DFT results

| formula | symmetry | case | method | remark | result | lab value |
|---|---|---|---|---|---|---|
| perovskite rubidium manganese fluoride | - | +2% uniaxial strain along [110] | DFT (LDA) | - | net magnetic moment μ 0.00 μ_B/atom | - |
| In2SeS | - | sheet, -2% biaxial strain in its plane | HSE03 | - | calculated direct band gap 2.540 eV | - |
| ordered In0.5Ga0.5Bi | R3m | - | LDA (VWN) | - | D(E_F) 0.123 states/eV per atom | - |
| K5NBr2 | P4/mmm | at 1 GPa | DFT-PBE | doubtful | electronic density of states near the Fermi level (within about 0.2 eV) 0.157 states/eV per atom | - |
| Nb | Im-3m | - | r2SCAN+rVV10 | - | electronic density of states near the Fermi level (within about 0.2 eV) 1.457 states/eV per atom; Fermi-surface average of v_F 5.809 10⁵ m/s | - |
| LaYAl2O6 | R32 | -0.8% biaxial strain in the (0001) plane | MACE-MPA-0 (machine-learned potential) | - | mean atomic volume 10.7 Å^3/atom | - |
| ScInGaN3 | P3m1 | +2.25% uniaxial strain along [1-100] | DFT-PBE | - | strain averaged over the two transverse directions -0.651 % | - |
| CdHgZnS3 | P3m1 | +1% biaxial strain in the (0001) plane | DFT-PBE | without LO-TO splitting | top zone-centre optical mode 303 1/cm | - |
| ordered Hf0.5Zr0.25Ti0.25S2 | P2/m | +4.5% uniaxial strain along [010], other dimensions held | PBE+D3(BJ) | - | calculated band gap 0.45 eV | - |
| wurtzite zinc oxide | P63mc | +0.5% uniaxial strain along [0001] | DFT-PBE | doubtful | static dielectric constant ε_0 11.2 | unstrained ZnO (P63mc): static permittivity = 9.26 |
| LuF3 | P-3m1 | -3.6% uniaxial strain along [0001] | DFT-PBE | doubtful | lowest zone-centre optic mode frequency (negative when imaginary) 71.67 1/cm | - |
| MnZrO3 | R3c | - | rigid-ion Morse (force field) | - | G_VRH 93.07 GPa; Hill Young's modulus E_H 237.5 GPa; Poisson's ratio ν_H in the Hill approximation 0.276; isotropic aggregate V_P 7.591 km s⁻¹; transverse sound velocity v_t of the polycrystalline aggregate 4.223 km s⁻¹; elastic-constant Debye temperature T_D 605.6 K | - |